amorphous ternary oxide containing indium and zinc in a mole ratio of 1 to 2, O atom (bonded to 1 In and 3 Zn; 3.80 Å from the defect) at interstitial H (charge +1; as a hydroxyl; nearest metals Zn at 2.4 Å, Zn at 2.5 Å, Zn at 2.6 Å, In at 2.7 Å and Zn at 3.0 Å) / LAK on r2SCAN geometries (remark: such values missed their lab check; a learned potential made the glass) / ¹⁷O quadrupolar coupling constant C_Q: 2.16 MHz
amorphous In-Ga-Zn-O (In:Ga:Zn = 3:2:1), O atom (bonded to 2 In and 1 Zn; 3.08 Å from the defect) at an O vacancy (charge +2; the missing O was bonded to 1 In, 1 Ga and 1 Zn; nearest metals Ga at 2.2 Å, In at 2.5 Å, Zn at 2.6 Å, In at 3.1 Å and Ga at 3.5 Å) / HSE06 on r2SCAN geometries (remark: such values missed their lab check; a learned potential made the glass) / ¹⁷O quadrupolar coupling constant C_Q: 4.02 MHz
amorphous Ga-Zn oxide (Ga:Zn = 5:1), O atom (bonded to 3 Ga; 3.45 Å from the defect) at an O vacancy (charge +2; the missing O was bonded to 4 Ga; nearest metals Ga at 2.0 Å, Ga at 2.1 Å, Ga at 2.3 Å, Ga at 2.4 Å and Ga at 3.6 Å) / DFT-r2SCAN (remark: such values missed their lab check; a learned potential made the glass) / ¹⁷O quadrupolar coupling constant C_Q: 5.44 MHz / EFG asymmetry parameter η: 0.50
amorphous In-Ga oxide (In:Ga = 1:5), O atom (bonded to 3 Ga; 2.88 Å from the defect) at an O vacancy with two H 4.0 and 5.8 Å away (charge +2; as one H on metal and a hydroxyl; the missing O was bonded to 3 Ga; the metals nearest to the vacant site are Ga at 2.1 Å, Ga at 2.2 Å, Ga at 2.6 Å, Ga at 2.8 Å and Ga at 3.0 Å) / HSE06 on r2SCAN geometries (remark: such values missed their lab check; a learned potential made the glass; includes a lasting rearrangement of the glass) / ¹⁷O quadrupolar coupling constant C_Q: 6.84 MHz